{"compound": "low-density amorphous InGaZnO4 (5.24 g/cm³)", "system": "In atom (neighbours O at 2.02, 2.11, 2.14, 2.24 and 2.26 Å; nearest metal Zn at 3.11 Å; 3.12 Å from the defect) at an O vacancy holding two H (charge +1; as two H on metals; the missing O was bonded to 2 Ga and 2 Zn; nearest metals Ga at 1.8 Å, Zn at 2.1 Å, Ga at 2.7 Å, Zn at 3.0 Å and Zn at 3.6 Å)", "method": "HSE06 on r2SCAN geometries", "remark": "a learned potential made the glass; the structure isn't a minimum in HSE06; this method's Ga and In couplings were 30 to 70% too small in two measured radicals; the isotropic part lacks core polarization; this form is never the stable one in HSE06", "isotropic hyperfine interaction with the indium-115 nucleus [MHz]": -30.2, "smallest-magnitude principal value of the ¹¹⁵In hyperfine tensor [MHz]": -29.3, "intermediate-magnitude principal value of the ¹¹⁵In hyperfine tensor [MHz]": -30.1, "A_max(¹¹⁵In) (hyperfine principal value of largest magnitude) [MHz]": -31.2}